r²SCAN run on interstitial H in amorphous In-W oxide (In:W = 14:1) (remark: a learned potential made the glass; the activation energy is too high, to judge by measurements on In-Ga-Zn oxides) finished: standard deviation across samples of the long-range diffusion barrier starting from the lowest-energy site, charge +1 = 0.18 eV
HSE run on amorphous indium magnesium oxide (In:Mg = 5:1 in atomic ratio) with interstitial hydrogen (remark: a learned potential made the glass; the activation energy is too high, to judge by measurements on In-Ga-Zn oxides) finished: standard deviation across samples of the long-range diffusion barrier starting from the lowest-energy site, charge +1 = 0.22 eV
HSE run on H interstitial in amorphous InGaZnO4 (cooling rate 3 K/ps) (remark: a learned potential made the glass; the activation energy is too high, to judge by measurements) finished: standard deviation across samples of the long-range diffusion barrier starting from the lowest-energy site, charge +1 = 0.09 eV